compound, symmetry, method, computed E_gap [eV]
Cr₃RhN, Pm-3m, HSE, 0.00
C₂H₄O₂N₂, P2₁/c, HSE, 3.21
Cu₈In₄Al₄Te₁₅I, P1, HSEsol, 0.00
ZrNbO4F, P2221, HSE, 4.70